* rhombohedral Al4ZnSb4S (R3m): hybrid DFT (HSE06) calculated smallest direct gap 1.094 eV
* monoclinic InAgRb2Br4 (P2/m): DFT (PBEsol) (remark: without LO-TO splitting) top optical phonon 119 cm-1
* hexagonal AlCuS2 (P6_3/mmc), under uniaxial strain of +2.4% in the [11-20] direction, other dimensions fixed: vdW-DF-C09 energy relative to the unstrained cell 3.794 meV/atom, uniaxial stress, positive in tension 2.658 GPa
* monoclinic ZnBe3Se3Te (Pm): r2SCAN+SOC calculated band gap 1.85 eV
* rhombohedral TaNTe (R-3m): vdW-DF-cx (remark: doubtful: it includes the strain energy of another functional's geometry) energy of formation -0.99 eV/atom
* B19 IrW (Pmma), +1.5% equibiaxial strain in (100): MS1 density of states within about 0.2 eV of the Fermi level 0.611 states/eV per atom, mean Fermi velocity 5.665 10⁵ m/s, energy relative to the unstrained cell 14.51 meV/atom, mean in-plane stress, positive in tension 10.36 GPa
* hexagonal PbTi3 (P6_3/mmc): hybrid DFT (HSE06) lowest optical phonon at the zone centre (negative if imaginary) 72.52 cm⁻¹
* WAl (P4/nmm), on the lattice of WSi: hybrid DFT (HSE06) (remark: without LO-TO splitting) top optical phonon 440 cm-1
* rhombohedral CsIF6 (R-3), +1% equibiaxial strain in (10-10): HISS calculated smallest direct gap 5.807 eV
* rhombohedral BiLi2CsBr6 (R-3), -0.5% equibiaxial strain in (10-10): SevenNet-0 (machine-learned potential) volume 38.2 Å³/atom
* Cs2SiCl5Br (I4mm): DFT (PBEsol) (remark: without LO-TO splitting) top optical phonon 410 cm-1
* orthorhombic CuRuMo4W2 (Pmmm): vdW-DF2 density of states within about 0.2 eV of the Fermi level 1.113 states/eV per atom